Calculations on Ti8MnPd3In4 (space group P4/mmm, tetragonal) with r²SCAN yield a density of 7.23 g/cm³, an energy above competing phases of 85 meV/atom, a cohesive energy of 4.21 eV/atom and a states at Fermi level of 0.63 per eV per atom.
Calculations on CuRhTiO4 (space group P4122, tetragonal) with r2SCAN+U yield a density of 6.08 g/cm³.